First-principles data

film of Sc4C3(110) on LaOF(100) by r2SCAN+rVV10 → ideal work of separation (W_sep) 1.80 J/m2, shortest interatomic distance across the interface 1.97 angstrom, dipole potential step across the interface 0.401 eV
film of YOF(0001) on PtO2(100) by r2SCAN+rVV10 → ideal work of separation (W_sep) 1.14 J/m2, shortest interatomic distance across the interface 1.98 angstrom, dipole potential step across the interface -1.66 eV
F-43m AlP(110) on C2/m Al2O3(100) by r2SCAN+rVV10 → ideal work of separation (W_sep) 0.524 J/m2, shortest interatomic distance across the interface 1.89 angstrom, dipole potential step across the interface 1.04 eV
Pm-3m LuMg(110) on P213 RuSi(110) by r2SCAN+rVV10 (remark: this method failed a lab check: work of separation) → ideal work of separation (W_sep) 3.45 J/m2
film of Sn(110) on Mg(10-11), fit 4 by r2SCAN+rVV10 → ideal work of separation (W_sep) 1.42 J/m2, shortest interatomic distance across the interface 2.87 angstrom, work function difference (Sn minus Mg) 0.665 eV
film of PtGe2(110) on BAs(110) by r2SCAN+rVV10 (remark: this method failed a lab check: work of separation) → ideal work of separation (W_sep) 1.53 J/m2
P63/m Nb3S4(11-20) on Fm-3m Cu(111) by r2SCAN+rVV10 → ideal work of separation (W_sep) 1.30 J/m2, shortest interatomic distance across the interface 2.16 angstrom, work function difference (Nb3S4 minus Cu) -0.147 eV
film of Cu(111) on Mo2N(100) by r2SCAN+rVV10 → ideal work of separation (W_sep) 3.14 J/m2, shortest interatomic distance across the interface 2.50 angstrom, work function difference (Cu minus Mo2N) 0.950 eV